Compound & Space group & Case & Functional & Remark & (11$\bar{2}$0) out-of-plane strain [%] \\
\hline
hexagonal ZnTe & P6$_4$22, hexagonal & (11$\bar{2}$0)-plane biaxial strain: +1.2% & HSE06 & - & -0.877 \\
hexagonal YSH & P$\bar{6}$m2, hexagonal & (11$\bar{2}$0)-plane biaxial strain: +0.8% & r2SCAN & - & -0.345 \\
trigonal In$_7$Sn$_2$ & P$\bar{3}$1m, trigonal & (11$\bar{2}$0)-plane biaxial strain: -0.8% & r2SCAN & - & 0.790 \\
rhombohedral ordered Mg$_{0.5}$Hg$_{0.5}$S$_{0.75}$Se$_{0.25}$ & R3m, rhombohedral & (11$\bar{2}$0)-plane biaxial strain: -3% & HSE06 & - & 2.949 \\
hexagonal FeB & P$\bar{6}$m2, hexagonal & (11$\bar{2}$0)-plane biaxial strain: +0.75% & r2SCAN & - & -0.549 \\
rhombohedral ordered Mg$_{0.5}$Hg$_{0.5}$Se$_{0.75}$Te$_{0.25}$ & R3m, rhombohedral & (11$\bar{2}$0)-plane biaxial strain: +1% & r2SCAN & - & -0.934 \\
6H-SiC & - & (11$\bar{2}$0)-plane biaxial strain: +2% & r2SCAN & - & -0.532 \\
delta′-NbN & P63/mmc & +0.5% biaxial strain in the (11-20) plane & r2SCAN & - & -0.311 \\
trigonal BaMgCu$_2$P$_2$ & P$\bar{3}$m1, trigonal & (11$\bar{2}$0)-plane biaxial strain: -1% & r2SCAN & - & 0.541 \\
trigonal RbPbTlBr$_6$ & P312, trigonal & (11$\bar{2}$0)-plane biaxial strain: +0.75% & r2SCAN & - & -0.880 \\
rhombohedral ordered Cd$_{0.2}$Zn$_{0.8}$Se$_{0.8}$Te$_{0.2}$ & R3m, rhombohedral & (11$\bar{2}$0)-plane biaxial strain: -1.6% & r2SCAN & - & 1.333 \\
rhombohedral Hf$_2$Mn$_3$Ir & R$\bar{3}$m, rhombohedral & (11$\bar{2}$0)-plane biaxial strain: -1% & r2SCAN & not the ground state & 0.522 \\
cinnabar (HgS) & P3$_2$21, trigonal & (11$\bar{2}$0)-plane biaxial strain: -1.6% & r²SCAN+D3(BJ) & - & 1.153 \\
AlN & - & (11$\bar{2}$0)-plane biaxial strain: -1.5% & r2SCAN & - & 0.983 \\
rhombohedral Bi & R-3m & -0.8% biaxial strain in the (11-20) plane & r2SCAN & - & 0.576 \\
ZnHgTe2 & P3m1 & -3% biaxial strain in the (11-20) plane & r2SCAN & - & 3.215 \\